DFT results

Compound & System & Theory & Remark & Overall energy barrier for the domain wall to pass the defect, easier direction [eV] & Largest overall uphill energy for the domain wall to get past the defect, harder of the two directions [eV] \\
\hline
Sc in place of Al paired with a vacancy of N at the 180° domain wall on (11-20) in wurtzite AlN & the armchair inversion boundary, charge +1, defect at (0.333, 0.667, 0) and (-0.333, 0.333, 0) of the non-polar parent's cell, one defect per 107 Å² of wall, wall moving held flat & r2SCAN+rVV10 & not checked against measurements; uncorrected for its images' field, which can attract the wall & 2.336 & 2.378 \\